Computed values

| Formula | Space group | Method | Distance to the convex hull [meV/atom] | E_coh per atom [eV per atom] | Density [g/cm³] |
|---|---|---|---|---|---|
| RbPd2F5 | Imma | r²SCAN | 4 | 3.53 | 5.03 |